Simulation summary

With r2SCAN+rVV10, we obtain for the ligand transfer F* + SiHCl(CH3)2 → H* + SiFCl(CH3)2, which hands H to a top Zn atom (originally bonded to 4 F and 1 O) on fluorinated wurtzite ZnO(10-10) with 11.9 F/nm² (periodic surface cell, 1.34 nm² in area) (remark: other bonds change too; the surface is metastable, as it has a lower form) an equilibrium length of the newly formed H-Zn bond in the optimized product structure of 1.57 Å.